DFT results

crystal, symmetry, case, functional, result
orthorhombic Na2LiTlI4, Cmmm, -0.5% (010) biaxial strain, LDA, softest optical mode frequency at q = 0 (negative if unstable) 33.01 1/cm; average electronic part of the relative permittivity 4.714; zero-frequency electronic refractive index (directional average) 2.171
orthorhombic CrNi5, Cmmm, lattice fixed to that of WNi5, PBEsol, softest optical mode frequency at q = 0 (negative if unstable) 166.9 1/cm
rhombohedral In7As2Sb5, R3m, -, PBEsol, softest optical mode frequency at q = 0 (negative if unstable) 20.19 1/cm; average lattice thermal conductivity at 300 K 7.673 W/m·K; basal-plane (⊥ c) lattice thermal conductivity at T = 300 K 7.931 W/m·K; c-axis lattice thermal conductivity at 300 K 7.158 W/m·K; Tr(κL)/3 at 300 K with zero isotopic mass variance 7.697 W/m·K
MgZn4Se3Te2, R3m, "+2% biaxial strain in the (0001) plane, other dimensions held", HSE06, softest optical mode frequency at q = 0 (negative if unstable) 30.40 1/cm
tetragonal TiZrV2Si2, I4mm, -, r2SCAN, softest optical mode frequency at q = 0 (negative if unstable) 162.7 1/cm
TaO, R-3m, at 16 GPa, PBEsol, softest optical mode frequency at q = 0 (negative if unstable) 235.9 1/cm
Zn2Ga2O5, R3m, -3% biaxial strain in the (10-10) plane, PBEsol, softest optical mode frequency at q = 0 (negative if unstable) 57.33 1/cm
tetragonal Y2SnAlC, P4/mmm, -, PBEsol, softest optical mode frequency at q = 0 (negative if unstable) 90.99 1/cm